First-principles data

With r²SCAN, we obtain for MgCu2I4 (space group I-42m) a CBM effective mass of 0.25 m₀.
Calculations on In3P2Sb (space group I-4m2) with r2SCAN+D3(BJ) yield a CBM effective mass of 0.03 m₀.
Calculations on Al4P3N (space group P-43m) with WC yield a CBM effective mass of 0.21 m₀.
Calculations on KMg2Cd2P3 (space group R-3m) with HSE (remark: doubtful) yield a CBM effective mass of 0.14 m₀.
With GGA-PBEsol, we obtain for ThLi2Rb2O4 (space group C2/m) a CBM effective mass of 0.46 m₀.
Calculations on GaAlSc2N4 (space group C2/m) with HISS (remark: doubtful) yield a CBM effective mass of 0.42 m₀.
With r²SCAN, we obtain for Cu2GeO3 (space group Cc) a CBM effective mass of 0.70 m₀.
Calculations on In3GaS2Te4 (space group P1) with r²SCAN yield a CBM effective mass of 0.19 m₀.
Calculations on Zr4S7Te (space group R3m) with HSE yield a CBM effective mass of 0.30 m₀.
With r²SCAN, we obtain for OsTaLiGe (space group F-43m) a CBM effective mass of 0.37 m₀.
With PBEsol+SOC, we obtain for NaLi3TiS4 (space group P-43m) (remark: doubtful) a CBM effective mass of 1.76 m₀.
Calculations on CaBa2Na3P2As (space group Amm2) with MGGAC yield a CBM effective mass of 0.48 m₀.
With r²SCAN, we obtain for Ti2Ba3O7 (space group I4/mmm) a CBM effective mass of 0.69 m₀.
Calculations on Sn4Si3Ge3 (space group Cm) with r²SCAN (remark: doubtful: the gap is so narrow that the bands may be inverted) yield a CBM effective mass of 0.14 m₀.
Calculations on CaSr2SbBr2Cl (space group P4/mmm) with GGA-PBEsol yield a CBM effective mass of 0.38 m₀.
With r2SCAN+rVV10, we obtain for PdSiS3 (space group C2/m) a CBM effective mass of 0.55 m₀.
Calculations on CdZn5MgSe7 (space group Cm) with r²SCAN yield a CBM effective mass of 0.13 m₀.
With r²SCAN, we obtain for AlGa2Sc2As5 (space group I-4m2) a CBM effective mass of 0.21 m₀.
With r2SCAN+D3(BJ)-ATM+SOC, we obtain for CdBe5Te6 (space group P31m) (remark: doubtful) a CBM effective mass of 0.38 m₀.
Calculations on AlAu2BSe4 (space group I-4) with r²SCAN yield a CBM effective mass of 0.09 m₀.
Calculations on Hg3AsClI2 (space group Pm) with HSE yield a CBM effective mass of 0.13 m₀.
Calculations on Hg2Cd3MgSe2Te4 (space group P1) with r²SCAN yield a CBM effective mass of 0.08 m₀.
With GFN1-xTB (tight binding), we obtain for Ag2TeI4 (space group I4/m) a CBM effective mass of 0.64 m₀.
With GGA-PBEsol, we obtain for Sc2In2BN5 (space group R3m) a CBM effective mass of 0.46 m₀.